According to RPBE on rescaled rev-vdW-DF2 geometries, subsurface interstitial O under the Si-terminated MnP-type RhSi(011) surface (axes b < a < c, the most weakly bound atom of an adsorbed layer of 5.1 O atoms/nm² (4 per cell), with the others left on the surface, most stable site up to 2.15 Å deep) (remark: the same calculation in rev-vdW-DF2 missed its lab check on pure metals; reference state: metastable, as a structure with a displaced host atom lies lower) has an energy relative to adsorbed O of 1.35 eV.
At the rev-vdW-DF2 level, subsurface O interstitial in Ru(101̄1) (the most weakly bound atom of an adsorbed layer of 4.5 O atoms/nm² (3 per cell), with the others left on the surface, most stable site 2.15 to 4.3 Å deep) (remark: this method missed its lab check on pure metals) shows an energy relative to adsorbed O of 3.86 eV.
At the BEEF-vdW on rescaled rev-vdW-DF2 geometries level, subsurface O interstitial in Pt(111) (the most weakly bound atom of an adsorbed layer of 14.8 O atoms/nm² (7 per cell), with the others left on the surface, most stable site 2.15 to 4.3 Å deep) (remark: the same calculation in rev-vdW-DF2 missed its lab check on pure metals; metastable, as a structure with a displaced host atom lies lower; reference state: metastable, as a structure with a displaced host atom lies over 1 eV lower) shows an energy relative to adsorbed O of 0.15 eV.
According to RPBE on rescaled rev-vdW-DF2 geometries, subsurface interstitial O under the W(110) surface (the most weakly bound atom of an adsorbed layer of 5.3 O atoms/nm² (3 per cell), with the others left on the surface, most stable site up to 2.15 Å deep) (remark: the same calculation in rev-vdW-DF2 missed its lab check on pure metals; metastable, as a structure with another adatom moved lies lower) has an energy relative to adsorbed O of 4.26 eV.
At the r2SCAN+rVV10 on rescaled rev-vdW-DF2 geometries level, subsurface O_i in Al₃Ti(110) (Al termination) (the most weakly bound atom of an adsorbed layer of 5.7 O atoms/nm² (4 per cell), with the others left on the surface, most stable site 2.15 to 5 Å deep) (remark: the same calculation in rev-vdW-DF2 missed its lab check on pure metals; reference state: metastable, as a structure with another adatom moved lies lower) shows an energy relative to adsorbed O of 1.64 eV.